crystal; symmetry; functional; remark; ΔE_mix vs. P4/mmm MnFeGa2 and P4/mmm MnFeIn2 [meV atom⁻¹]; Hill-averaged Poisson ratio; polycrystalline longitudinal elastic wave velocity vl [km/s]; vt (polycrystal) [km/s]; elastic-constant Debye temperature TD [K]
Mn2Fe2InGa3; Fmmm; PBEsol; not the ground state; 53.65; 0.298; 5.203; 2.793; 391.1